Calculated properties

r²SCAN+rVV10 run on rhombohedral TlErTe2 in R-3m (remark: 4f moments left out) finished: magnetic moment per atom = 0.00 Bohr magnetons per atom
r²SCAN+rVV10 run on trigonal Cd2SeCl2 in P3m1 finished: ΔE_f = -1.00 eV per atom